PBEsol gives a sulfur-for-phosphorus substitution in CuAu-ordered GaP0.5As0.5 (substituted fraction x = 1/8) a substitution energy E_sub of 0.53 eV. HSE06@PBE predicts that a (11-20)-oriented ordered Ga0.5Al0.5As0.5Sb0.5 surface in R3m (4.2 Å thick film) has an IP of 5.54 eV.